the (110) zinc-blende cadmium monosulfide surface (#216) (film 8.2 angstroms in thickness) was studied in PW91, where its ionization potential equals 6.04 eV. In experiments on CdS (phase not stated), the ionisation energy is 6.7 eV (single crystal, (110) face, 1x1 surface). Within PET-MAD-S 1.6 (machine-learned potential), the (010) surface of GeSiO4 (Pc) (7.1 Å film) is found to have a surface energy per unit area of 1.64 J m-2. the (010) Bi3Sb surface (#8) (film 9.1 angstroms in thickness) was studied in GGA-PBE, where its ionization potential equals 4.27 eV. Within HSE06@PBE, a 2D slab of MoWS4 (#6) (2-layer slab) (remark: doubtful) is found to have an electron affinity χ of 3.76 eV. the (001) Zr2HfN3 surface (#139) (film 20.6 angstroms in thickness) was studied in GGA-PBE, where its work function equals 2.12 eV. the (001) SnHfO4 surface (#11) (film 13.6 angstroms in thickness) was studied in GGA-PBE, where its electron affinity χ equals 4.55 eV. A substitutional Zn impurity at the Al site (next to 6 Al and 6 Mg) in Al4Mg3 (#12) (3.12% Zn substitution) was studied in GGA-PBEsol (remark: doubtful: the cells may differ in a second way, such as a distortion that only some of them made, so their differences needn't come from the stated change), where its density of states within about 0.4 eV of the Fermi energy equals 0.403 states/eV per atom. A (001) slab of KF (potassium fluoride) (roughly 14 Å in thickness, outermost K sites occupied by Rb) was studied in LDA, where its electron affinity χ equals 0.87 eV.